DFT results

When the reaction [C6H5N]H* + MoO2(acac)2 → [C6H5N]MoO2(acac)* + Hacac (MoO2(acac)2 = bis(acetylacetonato)dioxomolybdenum) at a full inhibitor layer of aniline (bound by aniline + OH* → C6H6N* + H2O; 4.5 per nm²) on non-crystalline Al₂O₃ with 7.2 surface OH groups per square nanometer (1.11 nm² supercell, gas pressure 10 Pa) is calculated with transition-state theory on HSE06-D3(BJ)//r2SCAN+rVV10 (remark: not checked against measurements; crowded by its periodic images; from a constrained structure, not a true saddle; one patch of a glass that a learned potential made; the slab has a lower form; with estimated vibrations), the Arrhenius activation energy of the reaction from the adsorbed state at 250 °C is 4.73 eV and the decadic logarithm of the rate coefficient in s⁻¹ for reaction out of the adsorbed state at 250 °C is -35.4.
We ran transition-state theory on ωB97M-V//r2SCAN+rVV10 on tetraisopropoxohafnium adsorbed on a full inhibitor layer of (dimethylamino)trimethylsilane (bound by SiMe3(NMe2) + H* → SiC3H9* + C2H7N; 2.5 per nm²), less one molecule per cell, on non-crystalline HfO₂ with 6.7 surface OH groups per square nanometer (in-plane cell area 1.19 nm²) (remark: not checked against measurements; one patch of a glass that a learned potential made; with estimated vibrations) and found that its Ea(molecular desorption, 250 °C) in the Arrhenius rate law is 1.27 eV, its log10 of the molecular desorption rate constant in s⁻¹ at 150 °C is 4.7, its log10 of the molecular desorption rate constant in s⁻¹ at 250 °C is 7.7 and its log10 of the molecular desorption rate constant in s⁻¹ at 350 °C is 9.6.
We ran transition-state theory on optB88-vdW//r2SCAN+rVV10 on the reaction Ru(EtCp)2 → C14H17Ru* + H* (by C-H scission; Ru(EtCp)2 = bis(ethylcyclopentadienyl)ruthenium) at a full inhibitor layer of acetone (bound by acetone → C3H5O* + ½ H2; 4.4 per nm²) on clean (0001) facet of Ru (1.57 nm² supercell, gas pressure 10 Pa) (remark: not checked against measurements; a spectator ligand has slipped on or left its metal; an unconfirmed saddle; assumes that the H is carried off; the inhibitors move aside, over an unknown barrier; with estimated vibrations) and found that its log10(r_net / s⁻¹) per site at 150 °C, competing reactions neglected is -23.8, its log10(r_net / s⁻¹) per site at 250 °C, competing reactions neglected is -19.6 and its log10(r_net / s⁻¹) per site at 350 °C, competing reactions neglected is -16.6.
When the reaction [C6H5S]* + Mo(CO)6 → [C6H5S]Mo(CO)5* + CO at a full inhibitor layer of benzenethiol (bound by PhSH → C6H5S* + ½ H2; 2.8 per nm²) on pristine TiN(100) (1.78 nm² supercell, gas pressure 10 Pa) is calculated with transition-state theory on optB88-vdW//r2SCAN+rVV10 (remark: not checked against measurements; an unconfirmed saddle; its electronic state is in doubt; with estimated vibrations), the Arrhenius activation energy of the reaction from the adsorbed state at 250 °C is 1.06 eV and the decadic logarithm of the rate coefficient in s⁻¹ for reaction out of the adsorbed state at 250 °C is 0.4.
When bis(ethylcyclopentadienyl)ruthenium adsorbed on a full inhibitor layer of (dimethylamino)dimethyl(3,3,3-trifluoropropyl)silane (bound by SiMe2(C2H4CF3)(NMe2) + H* → SiC5H10F3* + C2H7N; 2.1 per nm²), less one molecule per cell, on non-crystalline SiO₂ with 4.1 surface OH groups per square nanometer (1.45 nm² supercell, gas pressure 10 Pa) is calculated with transition-state theory on HSE06-D3(BJ)//r2SCAN+rVV10 (remark: not checked against measurements; one patch of a glass that a learned potential made; the slab has a lower form; with estimated vibrations), the log10 of the fractional coverage of physisorbed or chemisorbed intact molecules in equilibrium with the gas at 250 °C, not counting reactions is -3.6.
We ran r2SCAN+rVV10 on the reaction Ru(EtCp)2 → C14H17Ru* + H* (by C-H scission, on the surface's metal atoms; Ru(EtCp)2 = bis(ethylcyclopentadienyl)ruthenium) at a full inhibitor layer of aniline (bound by aniline → C6H6N* + ½ H2; 3.5 per nm²) on (2×1) oxygen-covered W(110) surface (½ ML in threefold sites) (in-plane cell area 1.70 nm²) (remark: not checked against measurements; an unconfirmed saddle; the inhibitors move aside, over an unknown barrier) and found that its transition-state energy relative to the separated reactants is 1.88 eV, its activation barrier relative to the adsorbed state is 2.45 eV and its ΔE‡ shift of the TS level by the inhibitor (inhibited − uninhibited, best site on each) is 2.37 eV.
We ran transition-state theory on rev-vdW-DF2//r2SCAN+rVV10 on the reaction MoCl5 → MoCl4* + Cl* at a full inhibitor layer of acetic acid (bound by AcOH + OH* → C2H3O2* + H2O; 4.1 per nm²) on amorphous MoO₃ with 4.1 OH/nm² (model of the native oxide on Mo) (1.46 nm² supercell, gas pressure 10 Pa) (remark: not checked against measurements; a structure isn't fully relaxed; from a constrained structure, not a true saddle; may be too low, as electrons probably enter the slab's coarsely sampled conduction band; one patch of a glass that a learned potential made; the reference layer relaxed to a lower form; the top may be a constrained point on the way into the layer; with estimated vibrations) and found that its Arrhenius activation energy of the reaction from the adsorbed state at 400 °C is 0.50 eV, its decadic logarithm of the rate coefficient in s⁻¹ for reaction out of the adsorbed state at 400 °C is 9.5 and its log10 of the gross forward rate per site in s⁻¹ at 400 °C, not corrected for the reverse reaction is 2.4.
When bis(ethylcyclopentadienyl)ruthenium adsorbed on a full inhibitor layer of (dimethylamino)dimethyl(octyl)silane (bound by SiMe2(nOct)(NMe2) → SiC12H28N* + ½ H2; 1.3 per nm²) on clean (111) facet of Cu (in-plane cell area 1.48 nm²) is calculated with transition-state theory on rev-vdW-DF2//r2SCAN+rVV10 (remark: not checked against measurements; with estimated vibrations), the Ea(molecular desorption, 250 °C) in the Arrhenius rate law is 0.56 eV, the log10 of the molecular desorption rate constant in s⁻¹ at 150 °C is 11.5 and the log10 of the molecular desorption rate constant in s⁻¹ at 250 °C is 12.8.
When AlCl3 adsorbed on a full inhibitor layer of butanethiol (bound by BuSH → C4H9S* + ½ H2; 5.9 per nm²), less one molecule per cell, on clean (110) facet of Mo (in-plane cell area 1.54 nm²) is calculated with optB88-vdW//r2SCAN+rVV10 (remark: not checked against measurements; it binds more strongly between the inhibitors), the energy of molecular adsorption, with negative values meaning bound is -0.67 eV.
When tricarbonyl(2,3-dimethylbutadiene)ruthenium adsorbed on β-Si3N4(0001) with 6.0 Cl and 6.0 NH per nm² (1.50 nm² cell) is calculated with HSE06-D3(BJ)//r2SCAN+rVV10 (remark: not checked against measurements), the energy of molecular adsorption, with negative values meaning bound is -0.53 eV.
When the reaction Ge-H* + GeCl4 → Ge-Cl* + GeHCl3 on H-terminated Si₀.₅Ge₀.₅(100)-(2×1) (one H per dimer atom) (1.22 nm² supercell, gas pressure 10 Pa) is calculated with transition-state theory on HSE06-D3(BJ)//r2SCAN+rVV10 (remark: r2SCAN+rVV10 missed its lab check on sticking probabilities; a lower path may exist; one random arrangement of the alloy), the log10(r_net / s⁻¹) per site at 150 °C, competing reactions neglected is -8.3, the log10(r_net / s⁻¹) per site at 250 °C, competing reactions neglected is -6.6, the log10(r_net / s⁻¹) per site at 350 °C, competing reactions neglected is -5.5 and the log10(r_net / s⁻¹) per site at 450 °C, competing reactions neglected is -4.6.